Computed values

Experiment gives CdTe (F-43m) a density of 5.855 g/cm³ and a cohesive energy of 99 kcal/mol, or 2.15 eV per atom. According to DFT (r2SCAN), zinc-blende CdTe [F-43m] has a crystallographic density Dx of 5.66 g/cc, an energy above the lowest-energy combination of other phases of -336 meV atom⁻¹ and a crystal binding energy relative to isolated atoms of 2.24 eV atom⁻¹.
When Ta5Si3 (I4/mcm) is measured, the density is 13.06 g/cm³ (given as specific gravity). At the DFT (r2SCAN) level, tetragonal Ta5Si3 shows a crystallographic density Dx of 13.03 g/cc, an energy above the lowest-energy combination of other phases of 52 meV atom⁻¹, a crystal binding energy relative to isolated atoms of 7.30 eV atom⁻¹ and a density of states at the Fermi energy of 0.41 per eV per atom.